We ran B2GP-PLYP-D3(BJ)//ωB97X-D3(BJ) on gaseous SnH(NMe2)2 (name: bis(dimethylamido)hydridotin) (remark: not checked against measurements) and found that its IE_v is 6.98 eV, its adiabatic ionization potential is 6.24 eV, its vertical first electron affinity is 1.28 eV, its adiabatic EA is 2.00 eV and its first VDE of the corresponding monoanion is 2.40 eV.
We ran HSE06 (relaxed in HSE06) + transition-state theory with r²SCAN prefactors on interstitial H in amorphous In-Ga-Zn oxide (In:Ga:Zn = 1:1:4) (156-atom sample no. 4) (remark: a learned potential made the glass; the activation energy is too high, to judge by measurements) and found that its common logarithm of the defect's effective diffusion coefficient in cm² s⁻¹, 100 °C, EF = EC, trapping at charge -1 included is -15.8, its common logarithm of the defect's effective diffusion coefficient in cm² s⁻¹, 200 °C, EF = EC, trapping at charge -1 included is -12.7, its common logarithm of the defect's effective diffusion coefficient in cm² s⁻¹, 300 °C, EF = EC, trapping at charge -1 included is -10.8 and its common logarithm of the defect's effective diffusion coefficient in cm² s⁻¹, 400 °C, EF = EC, trapping at charge -1 included is -9.4.
We ran r²SCAN+rVV10//rev-vdW-DF2 on the loss of one H atom from adsorbed CHCHC to the Rh(111) surface, leaving CCHC* and H*, at a CN precoverage of 2.0 per nm² (slab area 1.01 × 10⁻¹⁴ cm² per cell) (remark: not checked against measurements; the slab's lower magnetic state isn't used) and found that its ΔE_rxn (species adsorbed separately) is 0.40 eV.
We ran HSE06-D3(BJ)//r²SCAN+rVV10 on the etch reaction MgCl2(s) + CH3OH(g) → MgCl(OCH3)(g) + HCl(g) of bulk solid phase of MgCl2 (R-3m) (remark: only r2SCAN+rVV10 has a lab check's verdict) and found that its overall energy of reaction per atom etched is 3.67 eV.
We ran ωB97M(2)//PBE0-D3(BJ) on the gas-phase reaction SiCl3N(C(CH3)(NCH(CH3)2))(CH(CH3)2) → SiCl3N(C(CH3)(NCHCH3))(CH(CH3)2) + CH3 (remark: not checked against measurements) and found that its ΔH_rxn at 298 K is 331.8 kJ/mol.
When the reaction O-H* + Ru(EtCp)2 → O-Ru(EtCp)* + EtCpH (Ru(EtCp)2 = bis(ethylcyclopentadienyl)ruthenium) at a full inhibitor layer of aniline (bound by aniline + OH* → C6H6N* + H2O; 2.7 per nm²) on amorphous TiO2 with 4.1 OH per nm² (1.46 nm² cell, gas at 10 Pa) is calculated with transition-state theory on optB88-vdW//r²SCAN+rVV10 (remark: not checked against measurements; one patch of a glass that a learned potential made; with estimated vibrations), the lg(k/s⁻¹) for the reaction starting from the adsorbed state, 250 °C is -10.8.
We ran PBE0-D3(BJ)//ωB97X-D3(BJ) on the gas-phase ion-pair formation e⁻ + Mn(allyl) → Mn⁺ + allyl⁻ + e⁻ (remark: not checked against measurements) and found that its 0 K thermochemical limit for the reaction is 8.00 eV.
When the [Ru(NH3)2(OH)(H2O)3]²⁺ complex in water (octahedrally coordinated, doublet spin state) is calculated with B3LYP-D4/C-PCM with 12 explicit outer waters, the average Ru–N distance for coordinated ammonia is 2.084 Å, the mean Ru–O(hydroxo) distance is 1.963 Å, the mean ruthenium–oxygen distance for inner-sphere water ligands is 2.115 Å, the no. of H-bonds donated to outer H₂O is 8 and the number of H-bonds accepted from outer-shell waters is 4.
When an In atom (with a share of the trapped electrons; neighbours O at 2.20, 2.21, 2.26 and 2.32 Å; nearest metal In at 3.08 Å; 5.86 Å from the defect) at interstitial H (charge -1; as a hydroxyl; nearest metals Zn at 2.6 Å, In at 2.7 Å, In at 2.8 Å, Zn at 2.9 Å and In at 3.1 Å) in amorphous In-Zn-O with In:Zn = 2:1 is calculated with DFT (r2SCAN) (remark: not checked against measurements; a learned potential made the glass; it may ionize in a larger cell; metals trap two of the electrons, and in HSE06 such forms are almost never as stable as charge +1; without the cell's charged background, about 0.2 eV higher per unit of positive charge; with the core hole its sign may differ), the In 1s binding energy shift in the initial-state approximation, relative to the In mean in the pristine film is 0.43 eV and the ΔEB(In 1s, initial state) with respect to the same site in the defect-free cell is 0.23 eV.
We ran rev-vdW-DF2 on Al3Pd5 (Pbam) and found that its average volume per atom is 14.5 Å^3/atom.
When gaseous MoCp2Me2 (name: bis(cyclopentadienyl)dimethylmolybdenum) is calculated with binary-encounter-Bethe (BEB) theory on Hartree-Fock orbitals with an ωB97M-V threshold (remark: not checked against measurements; Hartree-Fock's electronic state may differ from DFT's), the ⟨σ_ion v⟩ for Maxwellian electrons at kT_e = 2 eV is 2.3e-15 m³/s, the ⟨σ_ion v⟩ for Maxwellian electrons at kT_e = 3 eV is 1.2e-14 m³/s, the ⟨σ_ion v⟩ for Maxwellian electrons at kT_e = 5 eV is 5.9e-14 m³/s and the ⟨σ_ion v⟩ for Maxwellian electrons at kT_e = 10 eV is 2.6e-13 m³/s.
We ran r²SCAN ΔSCF on Zn-site Ir in wurtzite OZn (P63mc) (charge +3, atom: O with 1 Ir at 1.88 Å and 3 Zn at 2.11 to 2.18 Å, 1.9 Å from the defect) (remark: such values missed their lab check; less sure, as charge may have moved towards the hole) and found that its O 1s XPS chemical shift relative to the defect-free host is 2.42 eV and its final-state contribution to the O 1s core-level shift relative to the perfect crystal is -0.70 eV.
We ran DFT (r2SCAN) on Al3Sc (L12, Cu3Au structure type), Σ5 (310)[001] symmetric tilt GB, Cl on Sc site (1.06 nm² per solute atom) (remark: not checked against measurements) and found that its ΔW_sep per solute atom (Rice-Wang), as-cleaved solute site, negative for embrittlement is -2.72 eV, its change in ideal work of separation per area, solute remaining where cleavage leaves it is -0.41 J/m^2 and its ΔE_seg,surf vs substitutional site in bulk Al3Sc, as-cleaved solute position, negative if bound is -4.68 eV.
When an interstitial N2 molecule in amorphous In-Ga-Zn oxide (In:Ga:Zn = 1:4:1) (Fermi level at the conduction band minimum, against N2 gas) is calculated with hybrid DFT (HSE06) (remark: a learned potential made the glass; not checked against measurements; without dispersion), the site-to-site standard deviation of the formation energy E_f in the 0 charge state (sites beside voids) is 0.48 eV.
When an O atom (bonded to 2 In and 2 Ga; 3.50 Å from the defect) at an O vacancy (charge +2; the missing O was bonded to 3 In; nearest metals In at 2.3 Å, In at 2.5 Å, In at 2.7 Å, Ga at 3.2 Å and Ga at 3.6 Å) in low-density a-InGaZnO4 (ρ = 4.75 g/cm³) is calculated with HSE06 on r²SCAN geometries (remark: such values missed their lab check; a learned potential made the glass), the ¹⁷O C_Q is 3.25 MHz.
We ran detailed balance with unit sticking on optB88-vdW//rev-vdW-DF2 on CO2 on Al/Ir-terminated IrAl(110) (remark: the same calculation in rev-vdW-DF2 missed its lab check on binding energies) and found that its log10(kd/s⁻¹) for desorption at 200 °C is 11.2, its log10(kd/s⁻¹) for desorption at 300 °C is 12.2 and its log10(kd/s⁻¹) for desorption at 400 °C is 12.8.
We ran rev-vdW-DF2 on fluorine adatom on CO-precovered iridium (211) (7.3 × 10¹⁴ CO per cm²) (slab area 1.09 × 10⁻¹⁴ cm² per cell) (remark: the layer rearranges into a lower form than its reference) and found that its sum of net atomic Bader charges over the adsorbate is -0.57 e, its change in work function due to adsorption is 0.15 eV and its highest harmonic wavenumber of the adsorbate is 502 1/cm.
When the Ir vacancy on Ir/Si-terminated MnP-type IrSi(010) (ideal cut) is calculated with r²SCAN + transition-state theory with r²SCAN vibrations (remark: this method missed its lab check on pure metals' adatoms; the perfect crystal would probably distort at 0 K; a lower path may exist; this ideal face wouldn't be stable in equilibrium; the crystal distorts easily, so it may depend on the cell), the log10 of the defect diffusivity along [100] in cm²/s at 300 °C is -12.3.
When the reaction W((CH3)3CN)2(N(CH3)2)2* → W((CH3)3CN)2(CH3NCH2)(N(CH3)2)* + H* on W(110) is calculated with RPBE//rev-vdW-DF2 (remark: this method puts whole depositions too far uphill), the ΔE_rxn (species adsorbed separately) is -1.03 eV.
When gaseous Al(iPr)Cl2 (name: dichloro(isopropyl)aluminium) is calculated with r²SCAN-D4//ωB97X-D3(BJ) (remark: this method's mean absolute error is over its lab check's limit), the IE_v is 9.59 eV.
When dissociative electron ionisation of an isolated TaFCl molecule into TaF⁺, atomic chlorine and 2 outgoing electrons is calculated with PBE0-D3(BJ)//ωB97X-D3(BJ) (remark: not checked against measurements; a ground state's spin is unsure), the 0 K thermochemical limit for the reaction is 12.62 eV.
When Cu2SnTe3 (Imm2) (after r2SCAN structural relaxation, unit cell with a < c < b) is calculated with DFT (PBEsol) (remark: without dispersion, so weakly bound layers or chains may lie too far apart; it has a gap, or nearly one, in some functional, so may be no metal), the (ρ₀λ)_a, constant mean free path is 99.2 ×10⁻¹⁶ Ω m², the ρ₀λ product along b (constant mean free path approximation) is 223 ×10⁻¹⁶ Ω m², the ρ₀λ product along c (constant mean free path approximation) is 141 ×10⁻¹⁶ Ω m² and the ρ0λ from the directionally averaged conductivity in the constant-mean-free-path approximation is 139 ×10⁻¹⁶ Ω m².
We ran DD-RSH-CAM + a hydrogenic model with r²SCAN's band mass on a K interstitial defect in Ge-I (remark: an unsure finite-size correction; a lower state may be missing; spin-orbit coupling matters here, and is left out; too shallow, from the light mass at Γ; this method missed its lab check) and found that its (+1/0) CTL above the VBM is 0.71 eV and its donor ionization energy (+1/0) is 0.00 eV.
We ran DFT (LDA) on polar orthorhombic (Pca21) ZrO2 with Y on 6.25% of the cation sites and compensating vacancies on 1.56% of the O sites ((001) film at -3% biaxial strain, one quasi-random Zr30Y2O63 cell, uniform polarization reversal with oxygen crossing the cation planes, through Pbcm) (remark: the same calculation in r2SCAN+rVV10 missed its lab check; real films switch at far lower fields) and found that its Ec (intrinsic, max. path slope, forward) is 18.0 MV/cm and its ideal coercive field from the steepest point of the switching energy profile, backward is 16.3 MV/cm.